Calculated properties

PBEsol+DMFT run on InNbO4 in P2/c, Fe substituting for In, 1 in 4 finished: largest paramagnetic-state d-shell local moment at long times = 4.721 Bohr magnetons, highest instantaneous on-site magnetic moment of the d electrons = 4.748 Bohr magnetons
r2SCAN meta-GGA run on (110)-oriented Rb3As2 surface in C2/c, slab thickness = 6.3 Å finished: density of states N(E) averaged over approximately EF ± 0.2 eV = 0.601 states/eV per atom
HSE06 hybrid DFT run on Ge13SiC2 in P1, Pb substituting for Ge (site 2 of 13), 1 in 26 finished: theoretical electronic gap between occupied and empty levels = 0.043 eV
rev-vdW-DF2 run on ZnAg2GeTe4 in I-42m, neutral zinc vacancy (V_Zn), 32 atoms per supercell finished: density of states N(E) averaged over approximately EF ± 0.4 eV = 0.402 states/eV per atom